Within TASK on r2SCAN+rVV10 geometries, a short-circuited W(110)/Hf₀.₅Zr₀.₅O₂(001)/W(110) capacitor with a polar Pca2_1 film (8 cation planes thick, ordered alloy, bcc W strained to fit the film, abrupt single-domain model, polarization counted from cubic fluorite, with Al in place of all the outermost cations and 1/2 O removed for each outermost cation at its top interface, at the bottom electrode) (remark: the same calculation in r2SCAN+rVV10 missed its lab check; includes any change in the interface's bonding) is found to have a Δφ_Bn on switching P from pointing toward the electrode to pointing away from it of -0.59 eV.

The band of the N-N stretch of NH bonded to Hf and N (mixed with the symmetric N-C stretch of CH3 bonded to N; rock of CH3 bonded to N; one mode per cell) at the reacting site after the step O-HfCl3* + Me2NNH2 → O-HfCl2(NHNMe2)* + HCl (earlier: HfCl4 binds at O-H and loses Cl as HCl) on α-cristobalite SiO2(101) with 4.9 single silanols per nm² (1.6 nm² cell) was studied in rev-vdW-DF2 (remark: such values missed their lab check in r2SCAN+rVV10; the product may have lower forms), where its harmonic frequency equals 996 cm-1.

Within r2SCAN+rVV10, a slab model of the tetragonal Hf₀.₅Zr₀.₅O₂ (101) surface (P42/nmc, free-standing, 6 cation layers) (indexed on a 3.6 × 3.6 × 5.2 Å cell, Hf and Zr in alternate planes, 1×2 cell, bare, doped with 2 La for Hf and 1 O vacancy per 90 Å² cell, dopants in the outermost cation layer at the face with the lower vacuum level before doping) (remark: not checked against measurements; the k-mesh can miss a band edge) is found to have an ionization potential, face with the higher vacuum level before doping of 7.29 eV, an ionisation energy at the face with the lower vacuum level before doping of 6.58 eV, an EA, face with the higher undoped vacuum level of 2.69 eV, an electron affinity at the face with the lower pre-doping vacuum level of 1.98 eV and a calculated energy gap (counting any surface states) of 4.6 eV.

Zr on Al's site next to interstitial H in α-Al2O3 (R-3c) (charge -2, spin 1, about C3 symmetry, nucleus: Al with 1 H at 1.61 Å and 6 O at 1.88 to 2.15 Å, 3.4 Å from the atom with the most spin) was studied in PBEsol on HSE06 geometries (remark: not a gapped ground state in this method), where its ²⁷Al C_Q equals -1.34 MHz and its Voronoi atomic spin population ρ equals -0.001 electrons.